Compound; Case; Theory; Remark; Switching barrier [meV per formula unit]; Energy of the reversed state relative to the start, with the dopants left in place [meV per formula unit]; Spontaneous polarization (half the charge switched along c) [μC/cm²]
Mg-doped polar orthorhombic HfO2 (Pca2₁) with Mg on 3.12% of cation sites and charge-compensating vacancies on 1.56% of O sites; Hf31MgO63 SQS (one configuration), (001) film strained biaxially by +1%, collective polarization reversal, o-t-o path; DFT (PBEsol); "not checked against measurements; the tetragonal structure is distorted"; 65.5; 7.9; 47.4